| Crystal | Symmetry | Method | Result |
|---|---|---|---|
| Ir2NbSi | Cmcm | r2SCAN meta-GGA | occupation n_5d per Ir atom 8.0; Ir 5d-band center vs. E_F (occupied states) -3.76 eV; occupation n_4d per Nb atom 4.2; Nb 4d-band center vs. E_F (occupied states) -3.18 eV; occupation n_3p per Si atom 2.8; Si 3p-band center vs. E_F (occupied states) -5.32 eV |
| Ti5Pd3 | P4/mmm | r2SCAN meta-GGA | occupation n_3d per Ti atom 2.9; Ti 3d-band center vs. E_F (occupied states) -1.47 eV; occupation n_4d per Pd atom 9.2; Pd 4d-band center vs. E_F (occupied states) -3.84 eV |
| KHg2InBr8 | P-1 | r²SCAN+rVV10 | occupation n_5p per In atom 1.5; occupation n_4p per Br atom 5.5; centre of gravity of the occupied Br 4p states with respect to the top of the valence band -1.39 eV |
| ScZrRh6 | P6_3/mmc | r2SCAN meta-GGA | occupation n_3d per Sc atom 1.8; Sc 3d-band center vs. E_F (occupied states) -2.57 eV; occupation n_4d per Zr atom 2.9; Zr 4d-band center vs. E_F (occupied states) -2.85 eV; occupation n_4d per Rh atom 8.3; Rh 4d-band center vs. E_F (occupied states) -2.63 eV |
| Co3Ni4Pt4 | Immm | r2SCAN meta-GGA | occupation n_3d per Co atom 7.6; Co 3d-band center vs. E_F (occupied states) -2.77 eV; occupation n_3d per Ni atom 8.8; Ni 3d-band center vs. E_F (occupied states) -2.13 eV; occupation n_5d per Pt atom 9.0; Pt 5d-band center vs. E_F (occupied states) -3.94 eV |
| Cs6BaBr8 | R-3 | r²SCAN+rVV10 | occupation n_5p per Cs atom 6.0; centre of gravity of the occupied Cs 5p states with respect to the top of the valence band -6.58 eV; occupation n_5p per Ba atom 6.0; centre of gravity of the occupied Ba 5p states with respect to the top of the valence band -11.06 eV; occupation n_4p per Br atom 5.8; centre of gravity of the occupied Br 4p states with respect to the top of the valence band -0.67 eV |
| AgMn(SeO4)2 | C2/m | r2SCAN meta-GGA | occupation n_2p per O atom 4.9; centre of gravity of the occupied O 2p states with respect to the top of the valence band -4.00 eV |
| Ba2AgSn6 | P-3m1 | r2SCAN meta-GGA | occupation n_5p per Sn atom 2.8; Sn 5p-band center vs. E_F (occupied states) -2.80 eV |